Calculated properties

At the PET-MAD-S 1.6 (machine-learned potential) level, ZrW3O8 [P1] (remark: doubtful: the cell and its end members may not have kept one structure) shows an alloy formation enthalpy from the P21/c parent compounds ZrO2 and WO2 of 82.23 meV/atom.